rev-vdW-DF2 run on hydroxylated (101) face of α-cristobalite SiO₂ with 4.9 OH nm⁻² present as single silanols, band of the rock of CH3 bonded to N (mixed with the antisymmetric N-C stretch of CH3 bonded to N; the 3rd highest in wavenumber of 3 such; one mode per cell) at the reacting site after the step Zn-O-H* + Hf(NMe2)4 → Zn-O-Hf(NMe2)3* + HNMe2 (earlier: ZnMe2 binds at O-H and loses Me as CH4, then H2O replaces the grafted group's Me with OH, releasing CH4), 1.6 nm² surface cell (remark: not checked against measurements; the product may have lower forms) finished: IR band intensity per simulation cell (electric field along the surface normal) = 0.1 km/mol